compound; space group; system; theory; average volume per atom [A^3/atom]
WCu; No. 123; -; DFT-PBE; 14
WMo2; No. 164; -1.5% uniaxial strain along [0001]; DFT-PBEsol; 15
Sm2Co14Ga3B2; No. 12; -; DFT-PBE; 13
Bi3SbTe6; No. 160; -1% biaxial strain in the (0001) plane; rev-vdW-DF2; 34
RuNiSi2; No. 123; -; DFT-PBEsol; 12
LiAgIn2S4; No. 82; -; DFT-PBEsol; 23
Mg3CdF8; No. 221; -; DFT-PBE; 11
KScSTe; R3m; +0.75% uniaxial strain along [11-20]; MACE-MPA-0+D3(BJ) (machine-learned potential); 27